At the vdW-DF-cx level, Ti2Nb2N3 (I4/mmm) shows an average DOS within approximately ±0.2 eV of the Fermi level of 0.467 states/eV per atom.
At the r2SCAN+SOC level, Ru2Cu2Zn3Cd (Fmmm) (ε_biax = +2% in the (001) plane, all other strains zero) shows an average DOS within approximately ±0.2 eV of the Fermi level of 0.409 states/eV per atom, an E_strain of 12.04 meV atom⁻¹ and a half-trace of the in-plane stress tensor (compression negative) of 6.573 GPa.
According to DFT (r2SCAN), CrGeS2 (R-3m) (in the unit cell of CrSnS2) has an average DOS within approximately ±0.2 eV of the Fermi level of 0.483 states/eV per atom, a ⟨vF⟩ of 3.540 10⁵ m/s, a spin polarization P close to the Fermi level of 67.94 % and a maximum site-projected spin moment of 2.857 μB.
According to hybrid DFT (HSE06), Eu2Bi3 (Immm) has an average DOS within approximately ±0.2 eV of the Fermi level of 0.375 states/eV per atom, a spin polarization P close to the Fermi level of 3.27 % and a maximum site-projected spin moment of 7.003 μB.
At the hybrid DFT (HSE06) level, MgZrMn4 (F-43m) shows an average DOS within approximately ±0.2 eV of the Fermi level of 0.580 states/eV per atom.
At the DFT (PBEsol) level, TiPdGe (P6_3/mmc) (remark: doubtful) shows an average DOS within approximately ±0.2 eV of the Fermi level of 0.764 states/eV per atom.
At the DFT (PBEsol) level, SrTiN2 (R-3m) shows an average DOS within approximately ±0.2 eV of the Fermi level of 0.062 states/eV per atom, a shear modulus (VRH average) of 119.6 GPa, a polycrystalline Young's modulus (Hill) of 291.5 GPa, a c11 of 310.1 GPa, a c12 of 96.17 GPa and a c13 of 86.21 GPa.
According to vdW-DF-C09, TiVMo2O6 (R3) (+3.6% biaxial strain in the (0001) plane) (remark: doubtful: the cells may be in different spin or electronic states, so their differences needn't come from the stated change) has an average DOS within approximately ±0.2 eV of the Fermi level of 0.810 states/eV per atom, a spin polarization P close to the Fermi level of 22.89 % and a maximum site-projected spin moment of 1.409 μB.
According to DFT (r2SCAN), TiPt6Pd (P4/mmm) (+1% biaxial strain in the (001) plane) has an average DOS within approximately ±0.2 eV of the Fermi level of 0.879 states/eV per atom, an E_strain of 2.581 meV atom⁻¹ and a half-trace of the in-plane stress tensor (compression negative) of 2.653 GPa.
At the HSE12s+SOC level, BaPt3Cu2 (P6/mmm) shows an average DOS within approximately ±0.2 eV of the Fermi level of 0.230 states/eV per atom.
According to hybrid DFT (HSE06), Mo2CuRh (P4/mmm) (in the unit cell of Mo2IrRh) has an average DOS within approximately ±0.2 eV of the Fermi level of 0.666 states/eV per atom and a ⟨vF⟩ of 4.874 10⁵ m/s.
At the r2SCAN-L level, HfTiCSb (P-6m2) (in the unit cell of HfZrCSb) shows an average DOS within approximately ±0.2 eV of the Fermi level of 0.655 states/eV per atom.
At the OFR2 level, Ti2V (P-3m1) shows an average DOS within approximately ±0.2 eV of the Fermi level of 1.863 states/eV per atom and a ⟨vF⟩ of 2.185 10⁵ m/s.
According to DFT (r2SCAN), MgCuIn (F-43m) has an average DOS within approximately ±0.2 eV of the Fermi level of 0.381 states/eV per atom, a ⟨vF⟩ of 11.16 10⁵ m/s, a shear modulus (VRH average) of 27.52 GPa, a polycrystalline Young's modulus (Hill) of 72.21 GPa, a c11 of 104.6 GPa and a c12 of 43.56 GPa.
At the SOGGA level, Cu2Te2S (C2/m) (biaxial ε∥ = +3%, (001) plane) shows an average DOS within approximately ±0.2 eV of the Fermi level of 0.456 states/eV per atom, an E_strain of 4.250 meV atom⁻¹ and a half-trace of the in-plane stress tensor (compression negative) of 1.067 GPa.
At the hybrid DFT (HSE06) level, Zr4InGa (I422) shows an average DOS within approximately ±0.2 eV of the Fermi level of 0.808 states/eV per atom.